DFT results

Q: What does MS1 give for Al2CuIr (Cmme, #67) (remark: doubtful: it includes the strain energy of another functional's geometry)?
A: The formation energy from the elements is -0.72 eV atom⁻¹.